First-principles data

Within HSE06 on r2SCAN+rVV10 geometries, anatase-type TiO$_{2}$ with 4 substitutional V and 1 vacancy, all on the Ti sublattice, per 16-formula-unit cell (most stable of the configurations tested, unstressed) (remark: the same calculation in r2SCAN+rVV10 missed its lab check; these methods wrongly put other TiO2 phases below rutile) is found to have an energy with the rutile phase taken as zero of -95.6 meV per formula unit.
brookite TiO2 with 2 In for Ti and 1 O vacancy in 16 formula units (lowest arrangement found, stress-free) was studied in DFT (PBEsol) (remark: the same calculation in r2SCAN+rVV10 missed its lab check; the rutile cell can't hold a distortion that may lower it; these methods wrongly put other TiO2 phases below rutile; the brookite cell's phonons weren't tested), where its energy with the rutile phase taken as zero equals -30.1 meV per formula unit.
an α-PbO$_{2}$-type TiO$_{2}$ supercell (16 formula units) containing 1 Y_Ti and 1 Cl_O substitutional defects (most stable of the configurations tested, unstressed) was studied in r2SCAN+rVV10 (remark: this method missed its lab check; the rutile cell can't hold a distortion that may lower it; the α-PbO2-type cell is partly reconstructed; these methods wrongly put other TiO2 phases below rutile; the α-PbO2-type cell's phonons weren't tested), where its energy with the rutile phase taken as zero equals -23.4 meV per formula unit.
Within DFT (PBEsol), anatase TiO2 with 1 La for Ti and 1 P for Ti in 16 formula units (lowest arrangement found, stress-free) (remark: the same calculation in r2SCAN+rVV10 missed its lab check; the rutile cell is partly reconstructed; the rutile cell can't hold a distortion that may lower it; these methods wrongly put other TiO2 phases below rutile) is found to have an energy with the rutile phase taken as zero of -59.7 meV per formula unit.